DFT results

Compound & Symmetry & Functional & Result \\
\hline
RuTeSe & Fdd2 & r²SCAN & V$_{zz}$ at the Ru nucleus -6.79 ×10²¹ V/m²; η$_Q$(Ru) 0.58; magnitude of e²qQ/h at the Ru site 75.6 MHz; Ru NQR frequency ν$_{NQR}$ (highest line) 21.4 MHz; V$_{zz}$ at the Te nucleus 36.3 ×10²¹ V/m²; η$_Q$(Te) 0.43 \\
Sr-Pt-Al compound SrPt$_6$Al$_{12}$ & R$\bar{3}$m & r²SCAN & interband ε$_2$ averaged over 800–2500 nm 27 \\
francium gold chloride (Fr$_2$AuCl$_5$) & I4mm & r2SCAN+rVV10 & valence-band hole effective mass within the ab plane 4.0 m0; hole effective mass along [001] 1.4 m0 \\
V-Co compound V$_3$Co$_5$ & Cmmm & r²SCAN & number of 3d electrons per vanadium atom in filled states 4.0; band center ε_3d − E$_F$ of occupied V states -2.50 eV; number of 3d electrons per cobalt atom in filled states 7.8; band center ε_3d − E$_F$ of occupied Co states -2.63 eV \\
Ca-Y-Pd-Au compound CaYPdAu & F$\bar{4}$3m & r²SCAN & Ca–Au nearest-neighbor distance 3.06 angstrom; Ca–Pd nearest-neighbor distance 3.06 angstrom; Y–Pd nearest-neighbor distance 3.06 angstrom \\
cesium titanium chloride (CsTiCl$_5$) & Imm2 & HSE & computed direct band gap 3.93 eV; computed energy gap including spin-orbit interaction 3.86 eV \\
titanium vanadium oxide (TiVO$_4$) & Pm & HSE & computed direct band gap 2.81 eV \\
niobium antimonide (NbSb) & P2$_1$3 & r²SCAN & density of states at the Fermi energy 0.77 per eV per atom \\
plumboselite (Pb3O2(SeO3)) & Cmc21 & r2SCAN+rVV10 & average volume of lead atoms by Bader partitioning 24.8 Å^3; average volume of selenium atoms by Bader partitioning 15.3 Å^3; average volume of oxygen atoms by Bader partitioning 14.1 Å^3 \\
zirconium oxide (Zr$_6$O$_{11}$) & Pmm2 & r²SCAN & electron effective mass m* 1.80 m0 \\
CuAl2S4 & P-42m & r²SCAN & E$_f$ -0.93 eV per atom \\
Tl2ZnSnTe4 & I-42m & r2SCAN+rVV10 & E$_f$ -0.37 eV per atom \\
Zr-Ru-Bi compound Zr$_2$Ru$_3$Bi$_2$ & R3m & HSE & computed E$_g$ 0.64 eV \\
Cr$_2$Na$_2$AsS$_6$ & C2/m & r²SCAN & effective density of states for holes at room temperature 1.6e+20 per cm³; energy separation to the next valence band of the same spin 0.78 eV; energy separation between the spin-up and spin-down valence-band maxima 0.59 eV \\
rhodium iridium indium boride (RhIr$_2$InB) & P4/mmm & r²SCAN & V/N 14.1 A^3/atom \\
MoSi2-type Ti2Pd & I4/mmm & r²SCAN & number of 3d electrons per titanium atom in filled states 2.9; band center ε_3d − E$_F$ of occupied Ti states -1.55 eV; number of 4d electrons per palladium atom in filled states 9.2; band center ε_4d − E$_F$ of occupied Pd states -4.09 eV \\